DFT results

formula  system  theory  remark  result
clean W(110)  surface W atom (bonded to 10 W, and to Si of the adsorbate; level with the adsorbate-free surface's top heavy atom; W-W 2.65 to 3.28 Å, W-adsorbate Si 2.42 Å) beside reacted SiI4 (split into Si (on W) and 4 × I (on W)), surface coverage 0.88 nm⁻²  PBEsol ΔSCF on r2SCAN+rVV10 geometries  its lab check passed, but had no case like this; other products may be lower  binding energy of the W 4f7/2 photoemission line (zero at the Fermi level, calibrated using one measured line) 31.02 eV; W 4f7/2 binding energy shift relative to the substrate peak -0.37 eV
clean (-111)-oriented monoclinic ZrO2 surface  W atom (in F4W; bonded to 4 F, and to 2 O of the surface) of the adsorbed product of the step WF5* → WF4* + F* (earlier: WF6 dissociates at its bond to F), surface coverage 0.75 nm⁻²  r2SCAN ΔSCF on r2SCAN+rVV10 geometries  its lab check passed, but had no case like this; its calibration, in a metal, may not carry over; the product may have lower forms; less sure, as electrons probably drifted into a level that the hole pulls down; less sure for a transition metal in a compound  W 4f7/2 binding energy (referenced to the vacuum level of the adsorbate-free surface, calibrated to one measured line) 41.57 eV